Computed values

With CAM-B3LYP, we obtain for MgZn2S3 [P3m1] (lattice parameters set to MgCd2S3 values) a lowest zone-center optical phonon frequency (negative if imaginary) of 43.94 cm^-1.